Calculated properties

Si: silicon with 3 N added, in charge state +1, structure 5374b4 was studied in r²SCAN, where its total energy change from the initial state equals -0.94 eV.